Computed values

| compound | system | method | remark | thermochemical onset at 0 K [eV] |
|---|---|---|---|---|
| the gas-phase dissociative ionization e⁻ + GeCl2(py) → GeCl(py)⁺ + Cl + 2 e⁻ | py: pyridine | B2GP-PLYP-D3(BJ)//ωB97X-D3(BJ) | not checked against measurements | 9.81 |
| reaction IrF(CO)2(g) + e⁻ → IrF(CO)⁺(g) + CO(g) + 2e⁻ | - | CCSD(T)//ωB97X-D3(BJ) | not checked against measurements; includes a large, rough spin-orbit shift | 12.30 |